Calculated properties

At the r²SCAN level, an O atom (bonded to 2 In, 1 Ga and 1 Zn; 3.29 Å from the defect) at an O vacancy (charge 0; the missing O was bonded to 3 In and 1 Ga; nearest metals Ga at 1.4 Å, In at 1.9 Å, In at 2.2 Å, In at 2.6 Å and Ga at 3.4 Å) in a-InGaZnO4 (remark: not checked against measurements; a learned potential made the glass; with the core hole its sign may differ) shows an O 1s binding energy shift in the initial-state approximation, relative to the O mean in the pristine film of 0.64 eV and an initial-state contribution to the O 1s binding energy shift, referenced to the same atom with no defect present of -0.04 eV.